## YGe (Pnma)
HSE06 results
electronic DOS in a window of about ±0.2 eV centered on the Fermi energy: 0.364 states/eV per atom

## (100) Al2Ni surface (C2/m), 12.8 Å film
PBEsol results
remark: doubtful
electronic DOS in a window of about ±0.2 eV centered on the Fermi energy: 0.549 states/eV per atom

## NbZr2Te6 (C2/m), 2D slab, 2 layers
HSE06+D3(BJ) results
electronic DOS in a window of about ±0.2 eV centered on the Fermi energy: 0.378 states/eV per atom

## Au5Ni, (100)-cut slab, about 13 Å thick ({100} on the underlying tetragonal axes)
r2SCAN results
electronic DOS in a window of about ±0.2 eV centered on the Fermi energy: 0.505 states/eV per atom